Q: What does r²SCANh give for TiRh (space group P4/mmm)?
A: The site-resolved spin magnetic moment of Ti is 0.81 Bohr magnetons.